First-principles data

HfO2 (Pca21), Zr on Hf's site next to a vacancy of O, charge +1, spin 1/2, on the O site with 3 Hf at a mean 2.10 Å, about C1 symmetry, nucleus: O with 2 Hf at 2.05 to 2.15 Å and 1 Zr at 2.12 Å, 2.12 Å from the atom with the most spin by HSE06 (remark: the electron may be partly the host's own) => atomic p spin population ρp (PAW sphere) 0.014 electrons
α-cristobalite SiO2(101) slab bearing 4.9 single silanols (≡Si-OH) per square nanometer of surface, band of the antisymmetric C-H stretch of CH3 bonded to O (4 modes per cell) at the reacting site after the step O-Hf(OMe)3* + H2O → O-Hf(OH)(OMe)2* + MeOH (earlier: Hf(OMe)4 monomer binds at O-H and loses OMe as MeOH), 1.6 nm² cell by r2SCAN+rVV10 (remark: such values missed their lab check in r2SCAN+rVV10; the product may have lower forms) => minimum harmonic wavenumber among the band's modes 3054 1/cm, ω_harm (highest mode of the band) 3064 1/cm